Calculated properties

RPBE run on 4-atom Re cluster on the Co(0001) surface, lowest in energy among the flat-lying isomers finished: smallest Re-Re separation within the cluster = 2.39 Å, nearest-neighbour distance to surface Co = 2.41 Å, Bader net charge on the supported cluster (positive = electron-deficient) = 0.02 e, net Hirshfeld spin moment of the cluster = 0.6 μ_B, cluster–support adhesion energy, E_adh (gas-phase cluster fixed in the adsorbed geometry as reference, positive for binding) = 9.96 eV
r2SCAN+rVV10 run on a 4-atom Re cluster on bare β-Si3N4(0001), lowest flat-lying form (remark: the surface is metastable, as it has a lower form; the flat form isn't level) finished: smallest Re-Re separation within the cluster = 2.27 Å, nearest-neighbour distance to surface N = 1.96 Å, Bader net charge on the supported cluster (positive = electron-deficient) = 1.06 e, net Hirshfeld spin moment of the cluster = 1.7 μ_B, cluster–support adhesion energy, E_adh (gas-phase cluster fixed in the adsorbed geometry as reference, positive for binding) = 12.88 eV